GaBP2 (space group P3m1), (11-20)-plane biaxial strain: +1.6%, cell clamped out of plane by SCAN => calculated band gap 0.46 eV
Ba3Ce4O9 (space group R3) by PBEsol+SOC => net moment 0.24 μB/atom